We ran r2SCAN+rVV10 on the reaction O-H* + InMe2(dmp) → O-InMe(dmp)* + CH4 (first ligand exchange; dmp = 3-dimethylaminopropyl) on hydroxylated α-Al₂O₃(0001) slab carrying 15.3 bridging OH groups per square nanometre (simulation cell of area 1.37 nm²) and found that its length of the new indium–oxygen bond in the reaction product is 2.29 angstrom.